GdYN2 (gadolinium yttrium nitride) (#166)
functional: r²SCAN
magnetic moment: 1.75 μB per atom

ScMnFeC2 (scandium manganese iron carbide) (#119)
functional: r²SCAN
magnetic moment: 0.54 μB per atom

Ca-Y-Mg compound CaY3Mg4 (#123)
functional: r²SCAN
magnetic moment: 0.05 μB per atom

C4H8CuN2O6 (P21/c)
functional: r2SCAN+rVV10
magnetic moment: 0.00 μB per atom

Sc3Hf3MnTe2 (P-62m)
functional: r²SCAN
magnetic moment: 0.35 μB per atom

Cs2PuCl4 (cesium plutonium chloride) (#139)
functional: r2SCAN+U
magnetic moment: 0.86 μB per atom

Np2H2IBr3 (P3m1)
functional: r2SCAN+rVV10
magnetic moment: 0.00 μB per atom

Y-Fe compound Y6Fe (#62)
functional: r²SCAN
magnetic moment: 0.00 μB per atom

PuPtGe (plutonium platinum germanide) (#44)
functional: r²SCAN
magnetic moment: 0.00 μB per atom

Li2SrPaBr8 (P-1)
functional: r2SCAN+rVV10
magnetic moment: 0.08 μB per atom

Sr4As2N (I4/mmm)
functional: r2SCAN+rVV10
magnetic moment: 0.08 μB per atom

YRhPO (P4/nmm)
functional: r²SCAN
magnetic moment: 0.00 μB per atom